First-principles data

Ru at the Σ19 (116)[1-10] symmetric tilt grain boundary in bcc Mo, preferred interstitial site, areal solute density 1/0.61 nm⁻²; r2SCAN meta-GGA (remark: this method missed its lab check); segregation energy from substitutional solution in bulk molybdenum (negative when the solute is bound) -0.34 eV